First-principles data

compound & symmetry & case & method & remark & result \\
\hline
rutile SnO2 & P42/mnm & Sc on Sn's site, net spin 1 μB at charge 0 and 0 μB at charge -1 & HSE06 hybrid DFT & such energies were too low in their lab check & photon energy of vertical emission on electron capture at charge 0, if radiative 1.00 eV; Franck-Condon photoionization energy for hole release from charge 0 1.86 eV \\
clean anatase TiO$_2$(101) surface & - & surface O atom (bonded to 2 Ti, and to Al of the adsorbate; level with the adsorbate-free surface's top heavy atom) beside intact adsorbed AlEt3, coverage 0.86 per nm² & r2SCAN ΔSCF on r2SCAN+rVV10 geometries & its lab check passed, but had no case like this; at best metastable, as a reacted form is lower & binding energy E$_b$ of the oxygen 1s level with respect to the vacuum level of the surface without adsorbates (calibrated to one measured line) 535.87 eV; ΔE$_B$(O 1s) relative to the substrate line 0.29 eV; initial-state component of the O 1s binding energy shift with respect to the substrate line -0.10 eV; relaxation contribution to the O 1s chemical shift with respect to the substrate peak 0.39 eV \\
bimolecular gas-phase exchange CoCl$_2$ + SiH(CH$_3$)$_3$ → CoHCl + SiCl(CH$_3$)$_3$ & - & - & r2SCAN-D4//ωB97X-D3(BJ) & not checked against measurements; the saddle lies below the separated products & Δ‡H at 298 K (quartet path, vs. separated reactants) 33.1 kJ mol⁻¹ \\
gas-phase ligand exchange Ni(Me-amd)2 + BH3 → NiH(Me-amd) + BH2N(C(CH3)(NCH3))(CH3) & - & Me-amd: N,N'-dimethylacetamidinate & ωB97M-V//ωB97X-D3(BJ) & not checked against measurements & 298 K reaction enthalpy -3.7 kJ mol⁻¹; reaction Gibbs energy Δ$_r$G at 100 °C and 1 bar -27.9 kJ mol⁻¹; reaction Gibbs energy Δ$_r$G at 200 °C and 1 bar -35.2 kJ mol⁻¹; reaction Gibbs energy Δ$_r$G at 300 °C and 1 bar -42.7 kJ mol⁻¹; reaction Gibbs energy Δ$_r$G at 400 °C and 1 bar -50.3 kJ mol⁻¹ \\